Computed values

α-cristobalite SiO2(101) with 4.9 single silanols per nm², gain peak (mostly the antisymmetric Si-O stretch of O bonded to two Si) in the infrared difference spectrum (after less before, reacting groups only, field normal to the surface, 20 cm-1 line width) of the step O-SiMe3* + SiCl4 → O-SiCl3* + SiMe3Cl (earlier: SiMe3(NMe2) binds at O-H and loses NMe2 as HNMe2), 1.6 nm² cell by r²SCAN+rVV10 (remark: not checked against measurements; the product may have lower forms) => gain in integrated IR intensity per cell, taken as that of one line of matching height 380 km/mol